Calculated properties

[DFT (r2SCAN)] hexagonal Zr5NiSb3 in P63/mcm, no. 193, (21-30) slab, spin polarization neglected: vacuum work function = 4.01 eV
[DFT (r2SCAN)] monoclinic Ag2CoO5 in C2/c, no. 15, (010) slab: vacuum work function = 6.38 eV
[r2SCAN+rVV10] tetragonal Sr4Hf3O10 in I4/mmm, no. 139: modulus of rigidity (G) = 93 GPa, tensile modulus = 233 GPa
[r2SCANh] rhombohedral Sn15TaTe16 in R3m, no. 160: heat of formation = -0.19 eV atom⁻¹